Computed values

- Ba3SrTa2O9 (P-3m1), -2% biaxial strain in the (0001) plane: vdW-DF-cx computed smallest direct gap 3.484 eV